First-principles data

With rigid-ion Morse (force field), we obtain for BaSrTi2O6 (Pmm2) (-1% biaxial strain in the (100) plane) (remark: doubtful) an E(ε) − E(0) of 1.839 meV/atom and a mean in-plane normal stress in the tension-positive convention of -2.384 GPa.